Compound, Symmetry, Case, Method, Result
magnesium zinc oxide Mg3ZnO4, "P3m1, trigonal", "(0001) biaxial strain, ε = -0.75%", PBEsol, min. optical phonon freq. at Γ (imag. as negative) 90.80 cm-1; mean phonon thermal conductivity κph at a temperature of 300 K 39.62 W/m-K; lattice contribution to the thermal conductivity normal to the c axis at 300 K 49.20 W/m-K; c-axis component of the lattice thermal conductivity tensor at 300 K 20.47 W/m-K; Tr(κL)/3 at 300 K with zero isotopic mass variance 43.09 W/m-K
Hg3SSe2, "Imm2, orthorhombic", -, PBEsol, min. optical phonon freq. at Γ (imag. as negative) 21.19 cm-1
potassium thorium copper sulfide K2ThCu2S4, "C2/m, monoclinic", P = 4.5 GPa, PET-OMat-S+D3(BJ) (machine-learned potential), min. optical phonon freq. at Γ (imag. as negative) 83.23 cm-1
magnesium scandium boride MgSc2B6, "P6/mmm, hexagonal", -, HSE06, min. optical phonon freq. at Γ (imag. as negative) 270.1 cm-1
Ti8Fe2ZnCd, I4/mmm, -, PBEsol, min. optical phonon freq. at Γ (imag. as negative) 105.6 cm-1
strontium selenide SrSe3, "P-421m, tetragonal", -, PBEsol, min. optical phonon freq. at Γ (imag. as negative) 54.15 cm-1
CuGePS, R3m, -, PET-OMAD-S (machine-learned potential), min. optical phonon freq. at Γ (imag. as negative) 66.37 cm-1
Pb4Se3S, "Cm, monoclinic", cell parameters taken from Sn4Se3S, r2SCAN, min. optical phonon freq. at Γ (imag. as negative) 12.13 cm-1
SrCaZn2Cl8, I-4, +5.4% shear strain between [001] and [110], PBEsol, min. optical phonon freq. at Γ (imag. as negative) 57.69 cm-1; average high-frequency dielectric constant 3.381; zero-frequency electronic refractive index (directional average) 1.839
Li2Sn2BrCl5, "P1, triclinic", -, r2SCAN, min. optical phonon freq. at Γ (imag. as negative) 41.01 cm-1
barium titanium niobium oxide BaTiNb2O8, "P-3m1, trigonal", -, PBEsol, min. optical phonon freq. at Γ (imag. as negative) -38.17 cm-1; average high-frequency dielectric constant 4.228; zero-frequency electronic refractive index (directional average) 2.056; birefringence n∥ − n⊥ relative to the optic axis -0.074
calcium gallium selenide Ca2Ga2Se5, "P-3m1, trigonal", -, rev-vdW-DF2, min. optical phonon freq. at Γ (imag. as negative) 32.70 cm-1